Calculated properties

AgRh2S4 (Fd-3m) by r²SCAN → bulk modulus K 108 GPa
Co17Zr2 (R-3m) by r²SCAN → atomic volume 12 A^3/atom